Formula; Symmetry; Case; Functional; Remark; E_f [eV]
Pd3Ag2Al; C2/m; neutral Ag monovacancy (V_{Ag}) (site 3 of 3), 36-atom supercell, elemental reference states; HSE; doubtful: it includes the strain energy of another functional's geometry; 1.31